Calculated properties

We ran DFT (PBEsol) on Pb2SnMgSe4 in Pm and found that its minimum optical phonon frequency ω_min at the Γ point (imaginary modes negative) is 20.91 cm⁻¹.
We ran DFT (PBEsol) on CuZrGe in I4/mmm and found that its bulk resistivity at room temperature is 13 micro-ohm cm.